DFT results

According to PBEsol+DMFT, BaSrRu<sub>2</sub>O<sub>6</sub> in No. 44 ([001] axis strained uniaxially by +0.75%) has a largest paramagnetic-state d-shell local moment at long times of 1.150 μ_B, a largest instantaneous d-shell moment m<sub>inst</sub> of 1.826 μ_B and a mass enhancement factor of 2.401.
According to r2SCAN+D3(BJ), Hf<sub>2</sub>ZrNbS<sub>8</sub> in No. 156 ([1-100] axis strained uniaxially by -1.6%) has an a-axis lattice constant of 3.534 Å, a c of 23.46 Å, a density of 5.170 g/cm3, an avg. NN distance r<sub>NN</sub> of 2.513 Å, a shortest Zr–X distance (X in the first shell) of 2.530 Å and a maximum first-shell Zr–neighbour separation r<sub>max</sub> of 2.542 Å.
According to vdW-DF2, Pb<sub>4</sub>S<sub>2</sub>SeTe in No. 160 (R3m ordered phase, 10% dissimilar pairs) (remark: doubtful: it includes the strain energy of another functional's geometry) has a heat of formation of -0.63 eV per atom.
According to MACE-MPA-0 (machine-learned potential), CoCu<sub>6</sub>Al<sub>7</sub> in No. 10 has an incompressibility of 116 GPa.
According to r²SCAN, Pd<sub>5</sub>Ag<sub>2</sub>Cu<sub>2</sub>Sn<sub>3</sub> in No. 44 has a theoretical band-gap energy of 0.00 eV.
According to HSE06, Ge<sub>7</sub>C in No. 25 ((010) in-plane biaxial strain of +2%) has a theoretical band-gap energy of 0.00 eV.
At the HSE06+D3 level, C<sub>4</sub>H<sub>12</sub>Br<sub>4</sub>CuN<sub>2</sub> in No. 15 (9 GPa) shows a wavenumber of the lowest-lying optical phonon at the Brillouin zone centre (negative if imaginary) of 44.47 1/cm.
According to r2SCAN+rVV10, TiSnPtSe<sub>6</sub> in No. 156 ([1-100] axis strained uniaxially by -1%) has a 589 nm reflectivity of 43.52 %, an optical constant n at 589 nm of 3.753, an optical constant k at λ = 589 nm of 1.997, an optical constant n at 193 nm of 2.314 and an optical constant k at λ = 193 nm of 2.078.